Calculated properties

At the r2SCAN level, ordered In<sub>0.25</sub>Al<sub>0.75</sub>As<sub>0.25</sub>Sb<sub>0.75</sub> (Pmm2, #25) shows an enthalpy of formation of -0.30 eV atom⁻¹.
According to PBEsol, GaAlPd<sub>5</sub>Ca (Cmcm, #63) has an enthalpy of formation of -0.73 eV atom⁻¹.
At the r2SCAN level, NiCo<sub>4</sub> (Immm, #71) shows an enthalpy of formation of -0.01 eV atom⁻¹.
At the BEEF-vdW level, Au<sub>4</sub>MnNb<sub>5</sub> (P4/mmm, #123) (remark: doubtful: it includes the strain energy of another functional's geometry) shows an enthalpy of formation of -0.02 eV atom⁻¹.
According to HSE06, NiFe (P42/mmc) (started as P42/mmc) (remark: doubtful: it includes the strain energy of another functional's geometry) has an enthalpy of formation of -0.17 eV atom⁻¹.
According to optB88-vdW, ZrTaNbWS8 (Cm) (remark: doubtful: it includes the strain energy of another functional's geometry) has an enthalpy of formation of -1.30 eV atom⁻¹.
At the RPA@r²SCAN level, Mo<sub>2</sub>V<sub>5</sub>Ti (I4/mmm, #139) shows an enthalpy of formation of -0.01 eV atom⁻¹.
At the OFR2 level, IrY<sub>4</sub>Te<sub>3</sub> (Cmmm, #65) (Imma order) (remark: doubtful: it includes the strain energy of another functional's geometry) shows an enthalpy of formation of -1.33 eV atom⁻¹.
According to LDA, CuK<sub>7</sub>O<sub>4</sub> (Imm2, #44) (remark: doubtful: it includes the strain energy of another functional's geometry) has an enthalpy of formation of -1.21 eV atom⁻¹.
According to PBEsol, FeK<sub>2</sub>O<sub>4</sub> (Cmcm, #63) has an enthalpy of formation of -1.45 eV atom⁻¹. Measurements on FeK2O4 (Pnma) find a formation enthalpy of -1027 kJ/mol.
At the MS2 level, ordered Hf<sub>0.5</sub>Zr<sub>0.5</sub>O<sub>2</sub> (Cmmm, #65) shows an enthalpy of formation of -3.63 eV atom⁻¹.
At the r2SCAN level, CuRh<sub>2</sub>NbTi (Ama2, #40) shows an enthalpy of formation of -0.35 eV atom⁻¹.
According to mBEEF, V<sub>3</sub>Ti<sub>3</sub>C<sub>4</sub> (P3m1, #156) (remark: doubtful: it includes the strain energy of another functional's geometry) has an enthalpy of formation of -0.56 eV atom⁻¹.
At the r2SCAN level, Al<sub>6</sub>PtCo<sub>3</sub>Ru<sub>2</sub> (P4/mmm, #123) shows an enthalpy of formation of -0.68 eV atom⁻¹.
According to PBEsol, SnLa<sub>2</sub>O<sub>2</sub> (I4/mmm, #139) has an enthalpy of formation of -2.57 eV atom⁻¹.
According to r2SCAN, HgPbSe<sub>2</sub> (P4/mmm, #123) has an enthalpy of formation of -0.11 eV atom⁻¹.
At the mBEEF level, ScPt2Ga (Cmcm) (remark: doubtful: it includes the strain energy of another functional's geometry) shows an enthalpy of formation of -1.15 eV atom⁻¹.
At the PBEsol level, CoIrTi<sub>4</sub> (P4/mmm, #123) shows an enthalpy of formation of -0.51 eV atom⁻¹.
According to PBEsol+D3(BJ), Na2La2BiCl5 (I4/mmm) has an enthalpy of formation of -1.75 eV atom⁻¹.
At the r2SCAN level, ordered Mg<sub>0.4</sub>Hg<sub>0.6</sub>S<sub>0.2</sub>Se<sub>0.8</sub> (R3m, #160) shows an enthalpy of formation of -0.71 eV atom⁻¹.
At the PBEsol level, PdCaBN (P4/nmm, #129) shows an enthalpy of formation of -1.00 eV atom⁻¹.
According to PBEsol, SnBi<sub>5</sub>S<sub>5</sub> (C2/m, #12) has an enthalpy of formation of -0.16 eV atom⁻¹.
According to AM05, AlCuZr (Imma, #74) has an enthalpy of formation of -0.41 eV atom⁻¹.
At the PBEsol level, ZnGdSi (P-6m2, #187) shows an enthalpy of formation of -0.68 eV atom⁻¹.
According to MACE-MPA-0 (machine-learned potential), HgPbS2 (P-4m2) has an enthalpy of formation of -0.21 eV atom⁻¹.
According to PBEsol, ordered Mg<sub>0.5</sub>Zn<sub>0.5</sub>Sc<sub>2</sub>Se<sub>4</sub> (F-43m, #216) has an enthalpy of formation of -1.49 eV atom⁻¹.
At the r2SCAN level, Ir<sub>3</sub>P<sub>2</sub> (P-4m2, #115) shows an enthalpy of formation of -0.36 eV atom⁻¹.
According to SOGGA11, Ga3As2Sb (P31m) (remark: doubtful: it includes the strain energy of another functional's geometry) has an enthalpy of formation of -0.15 eV atom⁻¹.
According to r²SCAN+rVV10, Pb<sub>6</sub>S<sub>2</sub>SeTe<sub>3</sub> (Pmmm, #47) has an enthalpy of formation of -0.53 eV atom⁻¹.
At the HSE06 level, Cu<sub>2</sub>MgCaAs<sub>2</sub> (P-3m1, #164) (remark: doubtful: it includes the strain energy of another functional's geometry) shows an enthalpy of formation of -0.70 eV atom⁻¹.
According to SevenNet-0+D3(BJ) (machine-learned potential), TiMnCu<sub>2</sub>S<sub>4</sub> (Fmm2, #42) has an enthalpy of formation of -0.75 eV atom⁻¹.
At the r²SCAN+D3(BJ) level, C<sub>4</sub>H<sub>12</sub>CuN<sub>2</sub>O<sub>6</sub> (C2/c, #15) shows an enthalpy of formation of -0.69 eV atom⁻¹.